Calculated properties

formula  space group  case  theory  remark  result
BaPd2P2  P4/mmm, No. 123  cell parameters taken from BaPd2As2  WC  doubtful  average DOS within approximately ±0.2 eV of the Fermi level 0.273 states/eV per atom
V3RuCo2Si3  Imm2, No. 44  (001) in-plane biaxial strain of +2.4%  LDA  -  average DOS within approximately ±0.2 eV of the Fermi level 0.567 states/eV per atom
InScAsI  P-6m2  -  vdW-DF-C09  doubtful  average DOS within approximately ±0.2 eV of the Fermi level 0.495 states/eV per atom
RbN2  I4/mmm, No. 139  +1.5% (100) biaxial strain, out-of-plane dimension fixed  r²SCAN  -  average DOS within approximately ±0.2 eV of the Fermi level 0.691 states/eV per atom; average Fermi velocity 3.175 10⁵ m/s; E_strained − E_unstrained 1.249 meV per atom; average in-plane normal stress (+ tensile, − compressive) 0.836 GPa
HfTi2V2N5  R3m, No. 160  (0001) in-plane biaxial strain of -1.6%  PBE  -  average DOS within approximately ±0.2 eV of the Fermi level 0.540 states/eV per atom; E_strained − E_unstrained 7.619 meV per atom; average in-plane normal stress (+ tensile, − compressive) -8.253 GPa
SrRu2HfO6  Fm-3m, No. 225  -  TPSS  -  average DOS within approximately ±0.2 eV of the Fermi level 0.642 states/eV per atom; spin polarisation of the electronic states near the Fermi level -70.45 %; highest spin magnetic moment among all atomic sites 0.653 μ_B
MoVS4  P-6m2, No. 187  -  r2SCAN+rVV10  -  average DOS within approximately ±0.2 eV of the Fermi level 0.140 states/eV per atom; spin polarisation of the electronic states near the Fermi level -53.79 %; highest spin magnetic moment among all atomic sites 0.969 μ_B
Pd2GeIn  C222, No. 21  -  LAK  -  average DOS within approximately ±0.2 eV of the Fermi level 0.443 states/eV per atom; average Fermi velocity 6.376 10⁵ m/s
Co2Ni  Cm  +3% uniaxial strain along [001]  PBEsol  -  average DOS within approximately ±0.2 eV of the Fermi level 0.961 states/eV per atom; spin polarisation of the electronic states near the Fermi level -68.79 %; highest spin magnetic moment among all atomic sites 1.635 μ_B; E_strained − E_unstrained 7.465 meV per atom; stress along the uniaxial loading direction (positive for tension) 7.754 GPa
Ga2NAs  R3m  +0.75% shear strain between [11-20] and [0001]  r2SCAN+D3(BJ)-ATM  -  average DOS within approximately ±0.2 eV of the Fermi level 0.123 states/eV per atom
WPb2  P6_222, No. 180  -  PBEsol  -  average DOS within approximately ±0.2 eV of the Fermi level 0.699 states/eV per atom
Au5Sn  R32  on the lattice of Au5Ga  PBEsol  -  average DOS within approximately ±0.2 eV of the Fermi level 0.252 states/eV per atom